Computed values

DD-r²SCAN predicts that Rh on Mg's site in MgO [Fm-3m] (in its lowest form at each charge) (remark: not checked against measurements) has an isotropic elastic dipole in charge state +1 with the Fermi level at the VBM (positive for lattice expansion) of 0.9 eV.